[PBEsol on r2SCAN+rVV10 geometries] T-phase (P42/nmc) Hf0.5Zr0.5O2 (110) film with 6 layers of metal ions and vacuum on both sides, indexing cell 3.6 × 3.6 × 5.2 Å, alternate-plane Hf/Zr order, substitution per face: 1 NH for O per 26 Å² (remark: not checked against measurements): energy of the crystal that it was cut from relative to the bulk monoclinic (P21/c) phase = 106.6 meV per cation
[HSE06 on r2SCAN+rVV10 geometries] Pca2_1 HfO2 (100) slab in vacuum (2 cation layers), polar axis ∥ c, adsorbate-free (remark: not checked against measurements): energy of the crystal that it was cut from relative to the bulk monoclinic (P21/c) phase = 72.4 meV per cation
[one-shot HSE06 on r2SCAN+rVV10 orbitals and geometries] substrate-free ZrO2 film 2 cation layers thick, cut parallel to the (111) plane of the non-polar Pbcn crystal, clean slab, indexed to a 5.0 × 5.6 × 5.2 Å bulk cell (remark: not checked against measurements): energy of the crystal that it was cut from relative to the bulk monoclinic (P21/c) phase = 108.6 meV per cation